HISS predicts that O interstitial near the amorphous HfO$_{2}$/amorphous InGaZn$_{4}$O$_{7}$ interface (0.3 Å into a-HfO$_{2}$ from interface 2, q = +2: 1 O neighbours, q = -2: 1 Hf + 1 In + 1 Zn neighbours) (remark: one site in one model; shallow levels aren't counted; includes a wider rearrangement of the stack; the defect moves or rebonds away from this site; its depth differs with its charge) has a stable charge with the Fermi level at the VBM of amorphous InGaZn4O7 of 2 e and a stable charge with the Fermi level at the CBM of amorphous InGaZn4O7 of -2 e.